Calculated properties

Formula & Symmetry & System & Theory & Remark & Result \\
\hline
wurtzite ZnO & P63mc & Al on Zn's site next to a vacancy of Zn, charge +1, spin 1, about Cs symmetry, nucleus: O with 3 Zn at 2.00 to 2.01 Å, with the most spin, mean of 2 alike & r²SCAN on HSE06 geometries & - & ¹⁷O quadrupole coupling constant -6.89 MHz; N↑ − N↓ in the atom's Voronoi cell 0.572 electrons \\
amorphous indium gallium zinc oxide with an atomic ratio of In:Ga:Zn = 1:3:6 & - & H on metal at an O vacancy holding two H (charge +2) & r²SCAN & such values missed their lab check, which had only other elements; a learned potential made the glass; some sites aren't minima in HSE06; some sites include a lasting rearrangement of the glass & avg. absolute ²H QCC (C_Q, 4 sites) 0.063 MHz; lowest absolute value of C_Q(²H) across 4 sites 0.037 MHz; ²H C_Q magnitude (max. of 4 sites) 0.079 MHz; 1σ variation over 4 sites in the unsigned ²H NMR quadrupolar coupling C_Q 0.018 MHz \\
clean Cu(111) & - & ordered monolayer of the alcohol C4H10O (R-OH → RO* + ½ H2, R = butyl), surface density 4.55 molecules per nm², 1 in each cell & BEEF-vdW on rev-vdW-DF2 geometries & this kind of calculation missed its lab check; such changes were mostly too negative & ΔWF upon coating -1.50 eV \\
gaseous PHMe & - & name: hydrido(methyl)phosphorus & ωB97M-V without VV10//ωB97X-D3(BJ) & - & permanent electric dipole moment 1.25 D \\
bare TiN(100) & - & ordered monolayer of the thiol C11H24OS (R-SH → RS* + ½ H2, R = 11-hydroxyundecyl), 3.2 molecules per nm², 2 per cell & rev-vdW-DF2 & this kind of calculation missed its lab check & monolayer height, measured from the uncoated surface's highest atom to the molecules' highest atom with H omitted 10.5 angstrom \\
a-InGaZnO$_4$ obtained at a quenching rate of 270 K ps⁻¹ & - & Zn atom (bonded to 5 O; 2.52 Å from the defect) at interstitial H (charge +1; as a hydroxyl; nearest metals Ga at 2.3 Å, Zn at 2.5 Å, Zn at 2.7 Å, In at 2.8 Å and In at 3.5 Å) & r²SCAN & not checked against measurements; a learned potential made the glass; includes a lasting rearrangement of the glass; without the cell's charged background, about 0.2 eV higher per unit of positive charge; with the core hole its sign may differ & Zn 1s XPS binding energy shift (initial-state approximation) referenced to the mean of all Zn sites in the defect-free film -0.28 eV; initial-state Zn 1s core-level binding energy shift relative to the same atom in the defect-free structure 0.22 eV \\
O$_2$/hydroxylated α-Al$_2$O$_3$(0001), bridging OH density 15.3 nm⁻² & - & adsorbed as the whole molecule, 0.73 per square nanometre & RPBE-D3//r²SCAN+rVV10 & not checked against measurements & ΔE$_{ads}$ (negative means binding) -0.13 eV \\
clean (001)-oriented C54 TiSi$_2$ surface & - & surface Ti atom (bonded to 8 Si, and to Cl and Mo of the adsorbate; 0.1 Å above the adsorbate-free surface's top heavy atom) beside reacted MoO2Cl2 (split into ClMoO2 (on Si and Ti) and Cl (on Ti)), adsorbate coverage of 0.64 per nm² & r²SCAN ΔSCF on r²SCAN+rVV10 geometries & its lab check passed, but had no case like this; the thin slab distorts; the surface is metastable, as it has a lower form; its calibration, in a metal, may not carry over; other products may be lower & Ti 2p3/2 binding energy (referenced to the Fermi level, calibrated to one measured line) 453.99 eV \\